YbKSiS4 (P21)
functional: r2SCAN meta-GGA
average K Bader charge: 0.86 e
average Yb Bader charge: 1.88 e
average Si Bader charge: 2.72 e
average S Bader charge: -1.36 e

AlPdIrTi (I-4m2)
functional: r2SCAN meta-GGA
average Ti Bader charge: 1.53 e
average Ir Bader charge: -2.27 e
average Pd Bader charge: -1.09 e
average Al Bader charge: 1.83 e

Os3RhK2O12 (R-3m)
functional: r2SCAN meta-GGA
average K Bader charge: 0.92 e
average Rh Bader charge: 1.60 e
average Os Bader charge: 2.66 e
average O Bader charge: -0.95 e

Hf3O3N2 (Cm)
functional: r2SCAN meta-GGA
average Hf Bader charge: 2.59 e
average O Bader charge: -1.39 e
average N Bader charge: -1.80 e